DFT results

Hf3C2N in I4/mmm / PET-OMat-S (machine-learned potential) / lowest q = 0 optical phonon frequency ν_opt (minus sign if imaginary): 131.7 cm-1
TiMoS4 in P-6m2, P substituting for S (next to 3 Mo), 1 in 16 / r2SCAN+D3(BJ) / lattice parameter along the a axis: 3.259 Å / lattice constant c: 11.95 Å / avg. dopant–NN distance (3 neighbors): 2.413 Å / ΔV/V (per-atom volumes): -0.538 %
orthorhombic SnSi in Imm2 / PET-OMat-S (machine-learned potential) / mean atomic volume: 27.8 Å^3/atom
trigonal SnGe5 in P3m1, indium dopant on a tin site, substitution level 1/4 / LDA / density of states within about 0.4 eV of the Fermi energy: 0.112 states/eV per atom
hexagonal diamond Sn in P63/mmc, (0001) surface, 7.7 Å film, hydrogen-capped / PBE / slab thickness between the outermost non-H nuclei: 4.679 Å / closest contact distance among atoms other than hydrogen: 2.855 Å
tetragonal Sn3CdPb2Te6 in P4/mmm, neutral tellurium vacancy (next to 4 Cd and 2 Sn), 24-atom cell, μi = μi(pure element) / RPBE (remark: doubtful: it includes the strain energy of another functional's geometry) / E_form: 1.74 eV
trigonal Pt3Se4Te2 in P3m1, indium dopant on a platinum site (site 3 of 3), substitution level 1/12 / PBE (remark: doubtful: it includes the strain energy of another functional's geometry) / substitution energy E_sub: -0.35 eV
triclinic Zr3Hf3C2N2 in P1, sulfur dopant on a nitrogen site (next to 4 Hf and 2 Zr), substitution level 1/6 / LDA (remark: doubtful) / substitution energy E_sub: 1.58 eV
rutile-type IrO2 (001) surface, 4.7 Å thick layer / MACE-MPA-0 (machine-learned potential) / E_surf: 2.08 J/m²
monoclinic MoW4 (100) surface in C2/m, 6.4 Å thick layer / LDA (remark: doubtful: it includes the strain energy of another functional's geometry) / E_surf: 4.28 J/m²
α-cristobalite SiO2 in P41212, neutral Cu interstitial, 24-atom cell, O-rich / revPBE (remark: doubtful: it includes the strain energy of another functional's geometry) / E_form: 4.02 eV
Ta2VC3 in P-3m1, (10-10) surface, 10.8 Å film / PBE / average nearest-neighbor distance ⟨dNN⟩: 2.068 Å / film thickness t from the outermost nuclear positions: 9.511 Å / shortest interatomic distance d_min: 1.937 Å